DFT-PBEsol run on CdHg₂Te₃ in P3m1 (remark: doubtful: the k-mesh, or the interpolation on it, may be too coarse) finished: shear modulus (Hill average) = 11.70 GPa, Young's modulus (Hill average) = 32.11 GPa, elastic constant C11 = 61.33 GPa, elastic constant C12 = 35.29 GPa, elastic constant C13 = 29.30 GPa, elastic constant C33 = 66.18 GPa